Computed values

an As vacancy near the interface of pseudomorphic Al0.25Ga0.75As on GaAs(001) (3.5 Å into the GaAs from interface 1, at a site bonded to 4 Ga) was studied in HSE06 (remark: one site in one model; this method missed its lab check), where its isotropic HFCC (69Ga) of the atom with the largest spin population, charge state +2 equals 217.4 MHz.
an O vacancy near the interface of SiO2 on the polar faces of Al0.25Ga0.75N (1.8 Å into the amorphous SiO2 from interface 2, the N face, (000-1), of Al0.25Ga0.75N against SiO2, at a site bonded to 1 Ga + 1 Si) was studied in HSE06 (remark: one site in one model; the defect moves or rebonds away from this site; this method missed its lab check), where its isotropic HFCC (69Ga) of the atom with the largest spin population, charge state +1 equals 3667.5 MHz.
an N vacancy plus H close to the interface between Al2SiO5 and the (0001) face of GaN (1.5 Å into the GaN from interface 1, the Ga face, (0001), of GaN against Al2SiO5) was studied in HSE06 (remark: one site in one model; the passivant doesn't stay bonded at the defect; this method missed its lab check), where its isotropic HFCC (69Ga) of the atom with the largest spin population, charge state +1 equals 2495.6 MHz.
Within HSE06, an O-vacancy–2H complex near the interface of an Al2O3 overlayer on GaN(0001) (1.1 Å into the amorphous Al2O3 from interface 1, the Ga face, (0001), of GaN against Al2O3) (remark: one site in one model; the passivant doesn't stay bonded at the defect; this method missed its lab check) is found to have an isotropic HFCC (69Ga) of the atom with the largest spin population, charge state +3 of 1742.5 MHz.
Within HSE06, interstitial Ga near the a-HfO2/a-InGaZn4O7 interface (0.1 Å into the amorphous HfO2 from interface 2, bonded to 5 O at charge +3, bonded to 5 O at charge +1) (remark: one site in one model; this method missed its lab check) is found to have an isotropic HFCC (69Ga) of the atom with the largest spin population, charge state +2 of 2946.2 MHz.
an O vacancy plus H close to the interface between Al2O3 and the (0001) face of Al0.25Ga0.75N (0.8 Å into the amorphous Al2O3 from interface 1, the Ga face, (0001), of Al0.25Ga0.75N against Al2O3) was studied in HSE06 (remark: one site in one model; the passivant doesn't stay bonded at the defect; this method missed its lab check), where its isotropic HFCC (69Ga) of the atom with the largest spin population, charge state +2 equals 1394.7 MHz.